First-principles data

the intermediate in the aqueous cleavage of the Ga-P bond of Ga(OH)2(H2O)-PH2 (a cluster model of GaP) by water, 4 further explicit waters, in pure water, hydrolysis; at this point: with the bond whole and no new group other than water on the metal by B3LYP-D4/C-PCM => d(Ga–P) for the bond to the leaving group 2.690 Å
TS3 structure on the Ga–P cleavage pathway of Ga(OH)2(H2O)-PH2 (a molecular model of GaP) reacting with HBr in water, 3 further explicit waters, etchant at 1 mol/L, its parts already together, a path on which the metal first binds the new group; at this point: Ga-P breaks by B3LYP-D4/C-PCM => d(Ga–P) for the bond to the leaving group 3.108 Å, magnitude of the imaginary vibrational frequency 60 1/cm
first intermediate in the aqueous oxidation of the Ga-P bond of Ga(OH)2(H2O)-PH2 (a cluster model of GaP) by H2O2, 3 further explicit waters, etchant at 1 mol/L, multistep oxidation; at this point: with the bond whole and no new group other than water on the metal after the oxidant has split by B3LYP-D4/C-PCM => d(Ga–P) for the bond to the leaving group 2.421 Å
second reaction intermediate (IM2) in the aqueous-phase Ga–P scission of the GaP model cluster GaCl2(H2O)-PH2 by HBr, 3 further explicit waters, etchant at 1 mol/L, its parts already together, a path on which the metal first binds the new group; at this point: with the bond whole and a new group other than water on the metal by B3LYP-D4/C-PCM => d(Ga–P) for the bond to the leaving group 2.588 Å, interatomic distance between Ga and Br in the new bond 2.410 Å, entering group–reaction centre–leaving group bond angle 89 deg
the second intermediate in the aqueous oxidation of the Ga-P bond of Ga(OH)2(H2O)-PH2 (a cluster model of GaP) by HO2⁻, 3 further explicit waters, etchant at 1 mol/L, multistep oxidation; at this point: with the bond whole and no new group other than water on the metal after the oxidant has split by B3LYP-D4/C-PCM => d(Ga–P) for the bond to the leaving group 2.391 Å